YIr2 (P63/mmc) was studied in r2SCAN, where its density equals 14.71 g/cm³, its atomization energy per atom equals 6.99 eV atom⁻¹ and its total DOS at the Fermi energy equals 0.226 per eV per atom.
Within r2SCAN+rVV10, Sr3SnBr4F4 (P4mm) is found to have a density of 5.03 g/cm³, an E_hull (compound itself excluded from the hull) of 19 meV/atom and an atomization energy per atom of 4.54 eV atom⁻¹.
NbNiP2 (Pnma) was studied in r2SCAN, where its density equals 6.30 g/cm³, its E_hull (compound itself excluded from the hull) equals 278 meV/atom, its atomization energy per atom equals 5.00 eV atom⁻¹ and its total DOS at the Fermi energy equals 0.47 per eV per atom. In the lab, it shows a density of 6.25 g/cm³ (orthorhombic, directly measured density).
Within r2SCAN+rVV10, Lu3AgSiSe7 (P63) is found to have a density of 7.51 g/cm³, an E_hull (compound itself excluded from the hull) of 63 meV/atom and an atomization energy per atom of 4.78 eV atom⁻¹.
rubidium fluosilicate (Fm-3m) was studied in r2SCAN, where its density equals 3.51 g/cm³, its E_hull (compound itself excluded from the hull) equals -85 meV/atom and its atomization energy per atom equals 4.69 eV atom⁻¹. Experiment gives Rb2SiF6 (Fm-3m) a density of 3.332 g/cm³ (293 K).
Within r2SCAN, LiAgB2 (P3m1) is found to have a density of 4.83 g/cm³ and a total DOS at the Fermi energy of 0.27 per eV per atom.
BaCaMgN2 (P3m1) was studied in PBEsol, where its density equals 4.31 g/cm³.
NbBe2B2 (P4/mbm) was studied in r2SCAN, where its density equals 4.73 g/cm³, its atomization energy per atom equals 5.04 eV atom⁻¹ and its total DOS at the Fermi energy equals 0.339 per eV per atom.
Within r2SCAN, MgCu4Sn (F-43m) is found to have a density of 7.73 g/cm³, an E_hull (compound itself excluded from the hull) of -23 meV/atom, an atomization energy per atom of 3.54 eV atom⁻¹ and a total DOS at the Fermi energy of 0.14 per eV per atom.
Pt2CdBi (P-6m2) was studied in r2SCAN, where its density equals 13.82 g/cm³, its E_hull (compound itself excluded from the hull) equals 41 meV/atom, its atomization energy per atom equals 3.98 eV atom⁻¹ and its total DOS at the Fermi energy equals 0.41 per eV per atom.
B2 ScMg (Pm-3m) was studied in PBEsol, where its density equals 2.54 g/cm³ and its total DOS at the Fermi energy equals 1.29 per eV per atom.
LiSn2As2 (R-3m) was studied in r2SCAN+rVV10, where its density equals 5.63 g/cm³, its E_hull (compound itself excluded from the hull) equals 5 meV/atom, its atomization energy per atom equals 3.24 eV atom⁻¹ and its total DOS at the Fermi energy equals 0.31 per eV per atom.